{"formula": "beta-Ga2O3", "case": "S–S defect pair (S_O–S_O), charge +1, spin 1/2, on the O site with 3 Ga at a mean 1.91 Å and the O site with 3 Ga at a mean 1.91 Å, about Ci symmetry, nucleus: Ga with 4 O at 1.83 to 1.86 Å, 4.77 Å from the atom with the most spin, mean of 2 alike", "xc": "PBEsol on HSE06 geometries", "remark": "this charge is never the stable one; the sign means little, as η is near 1", "nuclear quadrupole coupling constant (NQCC) of gallium-69 [MHz]": -14.5}
{"formula": "GaN", "case": "Be–vacancy defect pair (Be_Ga–V_Ga), charge -2, spin 1, about C1 symmetry, nucleus: Ga with 4 N at 1.92 to 1.97 Å, 1.92 Å from the atom with the most spin", "xc": "PBEsol on HSE06 geometries", "remark": "the sign means little, as η is near 1", "nuclear quadrupole coupling constant (NQCC) of gallium-69 [MHz]": -14.9}